First-principles data

the reaction MoH2(EtCp)2* → MoH(EtCp)2* + H* on Mo(110) precovered with 1.7 (EtCp) per nm², 1.75 nm² cell | harmonic transition-state theory on optB88-vdW//rev-vdW-DF2 (remark: the same calculation in rev-vdW-DF2 missed its lab check on clean surfaces' barriers; may be too fast, as any rise to the separated fragments isn't counted) | log₁₀ of the reaction probability per gas-surface collision at 300 °C, without blocking by the layer: 0.0
the reaction Co(CH2CHCH2)(CO)3* → Co(CH2CHCH)(CO)3* + H* on Si-terminated CoSi2(111) precovered with 8.1 H per nm², 1.49 nm² cell | harmonic transition-state theory on RPBE//rev-vdW-DF2 (remark: the layer has a lower arrangement that the search missed; the barrier may be far too high, as the path may not begin at the reactant's lowest pose; any barrier to entering the layer is left out; may be too fast, as any rise to the separated fragments isn't counted) | log₁₀ of the reaction probability per gas-surface collision at 300 °C, without blocking by the layer: -15.4
the reaction MoF6* → MoF5* + F* on Si-terminated Mo3Si(110) precovered with 17.7 Mo per nm², 1.35 nm² cell | harmonic transition-state theory on optB88-vdW//rev-vdW-DF2 (remark: the same calculation in rev-vdW-DF2 missed its lab check on clean surfaces' barriers; no saddle, as the path falls straight to the products; may be too fast, as any rise to the separated fragments isn't counted) | log10 of the reactive sticking coefficient at 300 °C: 0.0
elementary step O2* → 2 O* on the Si termination of tetragonal WSi2(112) at a precoverage of 12.9 O nm⁻², 1.24 nm² cell | harmonic transition-state theory on optB88-vdW//rev-vdW-DF2 (remark: the same calculation in rev-vdW-DF2 missed its lab check on clean surfaces' barriers; the surface itself rearranges; the layer rearranges into a higher form than its reference, and a lower one may exist; may include a further rebuilding of the surface; any barrier to entering the layer is left out) | log₁₀ of the reaction probability per gas-surface collision at 300 °C, without blocking by the layer: 0.0